{"formula": "Y3Ir2Ga9", "sg": "C2/m, monoclinic", "case": "neutral vacancy on the Ir sublattice (V_Ir), 28-atom supercell", "xc": "r2SCAN+D3(BJ)", "DOS near EF (about ±0.4 eV) [states/eV per atom]": 0.252}
{"formula": "TaIr3", "sg": "R-3m, rhombohedral", "xc": "HSE06 hybrid DFT", "DOS near EF (about ±0.4 eV) [states/eV per atom]": 0.282}
{"formula": "BaRhPdBi2", "sg": "P-1, triclinic", "xc": "HSE06 hybrid DFT", "DOS near EF (about ±0.4 eV) [states/eV per atom]": 0.464}
{"formula": "Ba2Pd3As3", "sg": "Immm, orthorhombic", "case": "Cs substitutional on Ba (Cs_Ba) (next to 8 As and 6 Pd), 1 out of 8", "xc": "r2SCAN meta-GGA", "DOS near EF (about ±0.4 eV) [states/eV per atom]": 0.372}
{"formula": "CaAg6Ga4", "sg": "P-6m2, hexagonal", "case": "Au substitutional on Ag (Au_Ag) (10-fold site), 1 out of 18", "xc": "HSE06 hybrid DFT", "DOS near EF (about ±0.4 eV) [states/eV per atom]": 0.309}
{"formula": "fluorite-type PtAl2", "sg": "Fm-3m, cubic", "case": "Zn substitutional on Pt (Zn_Pt), 6.25% Zn-doped", "xc": "r2SCAN meta-GGA", "DOS near EF (about ±0.4 eV) [states/eV per atom]": 0.357}
{"formula": "Ta3NbV2C3", "sg": "Cm, monoclinic", "case": "neutral vacancy on the Ta sublattice (v_Ta) (site 3 of 3), 27-atom supercell", "xc": "rev-vdW-DF2", "DOS near EF (about ±0.4 eV) [states/eV per atom]": 0.562}
{"formula": "HfVCo4", "sg": "F-43m, cubic", "case": "Sc substitutional on Hf (Sc_Hf), 1 out of 4", "xc": "HSE06 hybrid DFT", "remark": "doubtful: the cells may be in different spin or electronic states, so their differences needn't come from the stated change", "DOS near EF (about ±0.4 eV) [states/eV per atom]": 0.430, "spin polarization around the Fermi energy [%]": -3.16, "total spin moment per cell [Bohr magnetons]": 24.13, "largest single-site spin moment (m_max) [Bohr magnetons]": 1.724}
{"formula": "NiAu4Cu3Sn4", "sg": "Pmmm, orthorhombic", "xc": "SG4", "DOS near EF (about ±0.4 eV) [states/eV per atom]": 0.387}
{"formula": "SrPt2ZnIn", "sg": "I-4m2, tetragonal", "case": "Cd substitutional on Zn (Cd_Zn), 1 out of 5", "xc": "vdW-DF3-opt1", "DOS near EF (about ±0.4 eV) [states/eV per atom]": 0.438}
{"formula": "TaFe4In", "sg": "F-43m, cubic", "xc": "rMS-RPBEl", "DOS near EF (about ±0.4 eV) [states/eV per atom]": 0.633, "spin polarization around the Fermi energy [%]": 0.13, "largest single-site spin moment (m_max) [Bohr magnetons]": 1.944}
{"formula": "NbRh", "sg": "Pmma, orthorhombic", "case": "In substitutional on Nb (In_Nb) (site 1 of 2), 1 out of 12", "xc": "DFT (PBEsol)", "DOS near EF (about ±0.4 eV) [states/eV per atom]": 0.858}
{"formula": "Mo2Ru3Si3Ge2", "sg": "P2/m, monoclinic", "xc": "vdW-DF3-opt2", "DOS near EF (about ±0.4 eV) [states/eV per atom]": 0.629}
{"formula": "Ba2ZrCrO6", "sg": "Fm-3m, cubic", "case": "In substitutional on Cr (In_Cr), 1 out of 4", "xc": "DFT (PBEsol)", "DOS near EF (about ±0.4 eV) [states/eV per atom]": 0.264, "spin polarization around the Fermi energy [%]": 99.75, "total spin moment per cell [Bohr magnetons]": 5, "largest single-site spin moment (m_max) [Bohr magnetons]": 1.465}
{"formula": "Ba2Zn4AlSn3", "sg": "P-4m2, tetragonal", "case": "neutral Al-on-Zn antisite defect (Al_Zn) (site 2 of 3), 30-atom supercell", "xc": "HSE12", "DOS near EF (about ±0.4 eV) [states/eV per atom]": 0.222}
{"formula": "Ni4ZnAl3", "sg": "P4/mmm", "case": "Pb substituting for Al (site 1 of 2), 1 in 12", "xc": "DFT-LDA", "DOS near EF (about ±0.4 eV) [states/eV per atom]": 0.450}
{"formula": "MgLaSn2", "sg": "I-42m, tetragonal", "xc": "DFT (PBEsol)", "DOS near EF (about ±0.4 eV) [states/eV per atom]": 0.332}
{"formula": "CoAuIn3", "sg": "P3m1, trigonal", "case": "Sn substitutional on In (Sn_In) (9-fold site), 1 out of 18", "xc": "HSE06 hybrid DFT", "DOS near EF (about ±0.4 eV) [states/eV per atom]": 0.260}
{"formula": "Y2Fe3Al", "sg": "R-3m, rhombohedral", "case": "Hf substitutional on Y (Hf_Y), 1 out of 8", "xc": "DFT (PBEsol)", "DOS near EF (about ±0.4 eV) [states/eV per atom]": 0.961, "spin polarization around the Fermi energy [%]": -20.69, "total spin moment per cell [Bohr magnetons]": 14.51, "largest single-site spin moment (m_max) [Bohr magnetons]": 1.587}
{"formula": "L10 VIr", "case": "Co substitutional on vanadium (Co_V), 1 out of 16", "xc": "DFT (PBEsol)", "DOS near EF (about ±0.4 eV) [states/eV per atom]": 1.025, "spin polarization around the Fermi energy [%]": 0.90, "total spin moment per cell [Bohr magnetons]": 1.557, "largest single-site spin moment (m_max) [Bohr magnetons]": 0.575}
{"formula": "Zr4C2N", "sg": "Cmmm, orthorhombic", "xc": "WC", "DOS near EF (about ±0.4 eV) [states/eV per atom]": 0.339}
{"formula": "Y8FeSb3Te3Se", "sg": "R-3m, rhombohedral", "xc": "r2SCAN meta-GGA", "DOS near EF (about ±0.4 eV) [states/eV per atom]": 0.531, "formation energy referenced to the R-3m phases of Y8FeSb3Te4 and Y8FeSb3Se4 [meV atom⁻¹]": 43.36}
{"formula": "NiSi2", "sg": "I4/mmm, tetragonal", "case": "neutral Ni-on-Si antisite defect (Ni_Si), biaxial ε∥ = -0.75% on (001), 24 atoms/cell", "xc": "DFT (PBEsol)", "DOS near EF (about ±0.4 eV) [states/eV per atom]": 0.304}
{"formula": "CoNi3Ge4", "sg": "Pm", "xc": "r2SCAN meta-GGA", "DOS near EF (about ±0.4 eV) [states/eV per atom]": 0.329}
{"formula": "HfZrTa2Ge2", "sg": "I4mm, tetragonal", "case": "neutral vacancy on the Zr sublattice (V_Zr), 30-atom supercell", "xc": "DFT (PBEsol)", "DOS near EF (about ±0.4 eV) [states/eV per atom]": 0.585}
{"formula": "ScPtAu", "sg": "I4mm", "xc": "DFT (PBEsol)", "DOS near EF (about ±0.4 eV) [states/eV per atom]": 0.471}
{"formula": "HfTa3C3", "sg": "R3m, rhombohedral", "xc": "r2SCAN meta-GGA", "DOS near EF (about ±0.4 eV) [states/eV per atom]": 0.375}
{"formula": "Ti2CrZn", "sg": "P4/mmm", "xc": "HSE06 hybrid DFT", "DOS near EF (about ±0.4 eV) [states/eV per atom]": 0.628}
{"formula": "Hf2TiS2Se4", "sg": "P-3m1, trigonal", "case": "neutral vacancy on the S sublattice (V_S), 36-atom supercell", "xc": "MVS", "remark": "doubtful: the average over energy may be far from the value at the Fermi level itself, and can even change the other way", "DOS near EF (about ±0.4 eV) [states/eV per atom]": 0.293}
{"formula": "Mn2CoGa", "sg": "F-43m, cubic", "case": "Li substitutional on Ga (Li_Ga), 1 out of 8", "xc": "r2SCAN+rVV10", "DOS near EF (about ±0.4 eV) [states/eV per atom]": 0.539, "spin polarization around the Fermi energy [%]": -7.30, "total spin moment per cell [Bohr magnetons]": 62.23, "largest single-site spin moment (m_max) [Bohr magnetons]": 3.625}
{"formula": "ZrTaSeTe3", "sg": "P3m1", "case": "neutral Te vacancy (site 1 of 3), 24-atom cell", "xc": "r2SCAN+rVV10", "DOS near EF (about ±0.4 eV) [states/eV per atom]": 0.336}
{"formula": "La2Sc3", "sg": "R-3m, rhombohedral", "case": "Zr substitutional on Sc (Zr_Sc) (next to 3 La and 9 Sc), 1 out of 21", "xc": "HSE06 hybrid DFT", "DOS near EF (about ±0.4 eV) [states/eV per atom]": 1.010}